[DFT-LDA] rock-salt CaO supercell with 1 of its 16 Ca atoms replaced by Ba, stress-free, space group Im-3m, pseudocubic axes a ≤ b ≤ c (remark: the same calculation in r2SCAN+rVV10 missed its lab check): a-axis soft-mode frequency = 106 1/cm, soft-mode frequency ω_s in the b direction = 106 1/cm, soft-mode wavenumber along c = 106 1/cm, soft-mode fraction of the ionic dielectric constant along a = 0.11, b-axis soft-mode contribution normalized to the b-axis ionic dielectric constant = 0.11, c-axis soft-mode contribution normalized to the c-axis ionic dielectric constant = 0.11
[DFT (PBEsol)] Zr-site co-substituted BaZrO3 perovskite (1 Ga + 1 Nb, 8-f.u. cell), minimum-energy configuration among those sampled, fully optimized, C2/m symmetry, a ≤ b ≤ c in pseudocubic notation (remark: the same calculation in r2SCAN+rVV10 missed its lab check): a-axis soft-mode frequency = 103 1/cm, soft-mode frequency ω_s in the b direction = 103 1/cm, soft-mode wavenumber along c = 46 1/cm, soft-mode fraction of the ionic dielectric constant along a = 0.26, b-axis soft-mode contribution normalized to the b-axis ionic dielectric constant = 0.26, c-axis soft-mode contribution normalized to the c-axis ionic dielectric constant = 0.61
[r2SCAN+rVV10] Ruddlesden-Popper Sr4Ti3O10 supercell (2 f.u.) in which Hf replaces 2 of the Ti atoms, lowest-energy arrangement found, stress-free, space group P21/c, axes of the ideal Ruddlesden-Popper cell with a ≤ b (remark: this method missed its lab check; the Ruddlesden-Popper cell can't hold tilts that may lower it; its symmetry isn't settled): a-axis soft-mode frequency = 44 1/cm, soft-mode frequency ω_s in the b direction = 44 1/cm, soft-mode wavenumber along c = 223 1/cm, soft-mode fraction of the ionic dielectric constant along a = 0.47, b-axis soft-mode contribution normalized to the b-axis ionic dielectric constant = 0.47, c-axis soft-mode contribution normalized to the c-axis ionic dielectric constant = 0.35
[DFT-LDA] 8-formula-unit PbTiO3 perovskite supercell with 4 Zr substituted for Ti, stress-free SQS, single configuration, sp. gr. Cc, pseudocubic c ≥ b ≥ a (remark: the same calculation in r2SCAN+rVV10 missed its lab check; the cell is polar, so this may be a frozen ferroelectric's response): a-axis soft-mode frequency = 36 1/cm, soft-mode frequency ω_s in the b direction = 80 1/cm, soft-mode wavenumber along c = 80 1/cm, soft-mode fraction of the ionic dielectric constant along a = 0.13, b-axis soft-mode contribution normalized to the b-axis ionic dielectric constant = 0.21, c-axis soft-mode contribution normalized to the c-axis ionic dielectric constant = 0.21
[r2SCAN+rVV10] anatase TiO2 supercell of 16 formula units with 2 La and 1 W substituting for Ti, minimum-energy configuration among those examined, symmetry P1, at zero applied stress, ideal anatase axes ordered a ≤ b (remark: this method missed its lab check; the cell is polar, so this may be a frozen ferroelectric's response): a-axis soft-mode frequency = 235 1/cm, soft-mode frequency ω_s in the b direction = 240 1/cm, soft-mode wavenumber along c = 288 1/cm, soft-mode fraction of the ionic dielectric constant along a = 0.20, b-axis soft-mode contribution normalized to the b-axis ionic dielectric constant = 0.22, c-axis soft-mode contribution normalized to the c-axis ionic dielectric constant = 0.11
[DFT-LDA] anatase TiO2 with 4 P for Ti and 1 Ti vacancy in 12 formula units, lowest arrangement found, stress-free, space group P1, the ideal anatase cell's axes a ≤ b (remark: the same calculation in r2SCAN+rVV10 missed its lab check; the anatase cell is partly reconstructed): a-axis soft-mode frequency = 344 1/cm, soft-mode frequency ω_s in the b direction = 326 1/cm, soft-mode wavenumber along c = 346 1/cm, soft-mode fraction of the ionic dielectric constant along a = 0.11, b-axis soft-mode contribution normalized to the b-axis ionic dielectric constant = 0.11, c-axis soft-mode contribution normalized to the c-axis ionic dielectric constant = 0.08
[DFT-LDA] rutile TiO2 with 1 Be for Ti and 2 Sb for Ti in 16 formula units, lowest arrangement found, stress-free, space group P1, the ideal rutile cell's axes a ≤ b (remark: the same calculation in r2SCAN+rVV10 missed its lab check; the rutile cell is partly reconstructed; the rutile cell can't hold a distortion that may lower it; the cell is polar, so this may be a frozen ferroelectric's response; undoped rutile TiO2 comes out much too soft): a-axis soft-mode frequency = 81 1/cm, soft-mode frequency ω_s in the b direction = 90 1/cm, soft-mode wavenumber along c = 83 1/cm, soft-mode fraction of the ionic dielectric constant along a = 0.32, b-axis soft-mode contribution normalized to the b-axis ionic dielectric constant = 0.29, c-axis soft-mode contribution normalized to the c-axis ionic dielectric constant = 0.42
[r2SCAN+rVV10] perovskite BaZrO3 with 2 Y for Ba and 1 Ba vacancy in 8 formula units, lowest arrangement found, stress-free, space group Pmm2, pseudocubic axes a ≤ b ≤ c (remark: this method missed its lab check; the cell is polar, so this may be a frozen ferroelectric's response): a-axis soft-mode frequency = 232 1/cm, soft-mode frequency ω_s in the b direction = 237 1/cm, soft-mode wavenumber along c = 204 1/cm, soft-mode fraction of the ionic dielectric constant along a = 0.24, b-axis soft-mode contribution normalized to the b-axis ionic dielectric constant = 0.29, c-axis soft-mode contribution normalized to the c-axis ionic dielectric constant = 0.26
[DFT (PBEsol)] 8-formula-unit SrHfO3 perovskite supercell with 6 Sn substituted for Hf, single SQS cell, stress σ = 0, SG P-1, pseudocubic setting with a ≤ b ≤ c (remark: the same calculation in r2SCAN+rVV10 missed its lab check): a-axis soft-mode frequency = 137 1/cm, soft-mode frequency ω_s in the b direction = 145 1/cm, soft-mode wavenumber along c = 150 1/cm, soft-mode fraction of the ionic dielectric constant along a = 0.27, b-axis soft-mode contribution normalized to the b-axis ionic dielectric constant = 0.11, c-axis soft-mode contribution normalized to the c-axis ionic dielectric constant = 0.10
[DFT (PBEsol)] rock-salt MgO:B,Li with 1 B_Mg and 1 Li_Mg in 16 formula units, zero-stress geometry with Cm symmetry, lowest-energy atomic arrangement found, axes chosen so that a_pc ≤ b_pc ≤ c_pc (remark: the same calculation in r2SCAN+rVV10 missed its lab check): a-axis soft-mode frequency = 427 1/cm, soft-mode frequency ω_s in the b direction = 427 1/cm, soft-mode wavenumber along c = 379 1/cm, soft-mode fraction of the ionic dielectric constant along a = 0.12, b-axis soft-mode contribution normalized to the b-axis ionic dielectric constant = 0.12, c-axis soft-mode contribution normalized to the c-axis ionic dielectric constant = 0.21
[DFT-LDA] Zr-site co-substituted BaZrO3 perovskite (1 In + 1 Nb, 8-f.u. cell), minimum-energy configuration among those sampled, fully optimized, P-1 symmetry, a ≤ b ≤ c in pseudocubic notation (remark: the same calculation in r2SCAN+rVV10 missed its lab check; its symmetry isn't settled): a-axis soft-mode frequency = 101 1/cm, soft-mode frequency ω_s in the b direction = 112 1/cm, soft-mode wavenumber along c = 101 1/cm, soft-mode fraction of the ionic dielectric constant along a = 0.37, b-axis soft-mode contribution normalized to the b-axis ionic dielectric constant = 0.33, c-axis soft-mode contribution normalized to the c-axis ionic dielectric constant = 0.24
[r2SCAN+rVV10] (110)-oriented CaTiO3/CaHfO3 perovskite superlattice, repeated bilayers of 1 and 1 cation planes, free of stress, P21/c symmetry, pseudocubic axes chosen so that a ≤ b (remark: this method missed its lab check): a-axis soft-mode frequency = 207 1/cm, soft-mode frequency ω_s in the b direction = 140 1/cm, soft-mode wavenumber along c = 168 1/cm, soft-mode fraction of the ionic dielectric constant along a = 0.34, b-axis soft-mode contribution normalized to the b-axis ionic dielectric constant = 0.11, c-axis soft-mode contribution normalized to the c-axis ionic dielectric constant = 0.35
[DFT-LDA] (001) rs-MgO/rs-ZnO SL, repeated bilayers of 3 and 1 cation planes, free of stress, P4/mmm symmetry, pseudocubic axes chosen so that a ≤ b (remark: the same calculation in r2SCAN+rVV10 missed its lab check): a-axis soft-mode frequency = 350 1/cm, soft-mode frequency ω_s in the b direction = 350 1/cm, soft-mode wavenumber along c = 238 1/cm, soft-mode fraction of the ionic dielectric constant along a = 0.60, b-axis soft-mode contribution normalized to the b-axis ionic dielectric constant = 0.60, c-axis soft-mode contribution normalized to the c-axis ionic dielectric constant = 0.21
[DFT-LDA] anatase TiO2 with 1 Sc for Ti and 1 Cl for O in 16 formula units, lowest arrangement found, stress-free, space group Pm, the ideal anatase cell's axes a ≤ b (remark: the same calculation in r2SCAN+rVV10 missed its lab check; the cell is polar, so this may be a frozen ferroelectric's response): a-axis soft-mode frequency = 164 1/cm, soft-mode frequency ω_s in the b direction = 233 1/cm, soft-mode wavenumber along c = 325 1/cm, soft-mode fraction of the ionic dielectric constant along a = 0.11, b-axis soft-mode contribution normalized to the b-axis ionic dielectric constant = 0.31, c-axis soft-mode contribution normalized to the c-axis ionic dielectric constant = 0.12
[DFT-LDA] perovskite CaTiO3 with 1 In for Ti and 1 F for O in 8 formula units, lowest arrangement found, stress-free, space group P1, pseudocubic axes a ≤ b ≤ c (remark: the same calculation in r2SCAN+rVV10 missed its lab check; functionals disagree on how polar it is; the cell is polar, so this may be a frozen ferroelectric's response): a-axis soft-mode frequency = 97 1/cm, soft-mode frequency ω_s in the b direction = 62 1/cm, soft-mode wavenumber along c = 113 1/cm, soft-mode fraction of the ionic dielectric constant along a = 0.18, b-axis soft-mode contribution normalized to the b-axis ionic dielectric constant = 0.61, c-axis soft-mode contribution normalized to the c-axis ionic dielectric constant = 0.21
[DFT-LDA] 16-formula-unit anatase TiO2 cell containing 1 Sb_Ti and 1 N_O, minimum-energy configuration among those sampled, fully optimized, Pm symmetry, axes as in undistorted anatase, ordered a ≤ b (remark: the same calculation in r2SCAN+rVV10 missed its lab check): a-axis soft-mode frequency = 249 1/cm, soft-mode frequency ω_s in the b direction = 247 1/cm, soft-mode wavenumber along c = 328 1/cm, soft-mode fraction of the ionic dielectric constant along a = 0.56, b-axis soft-mode contribution normalized to the b-axis ionic dielectric constant = 0.61, c-axis soft-mode contribution normalized to the c-axis ionic dielectric constant = 0.11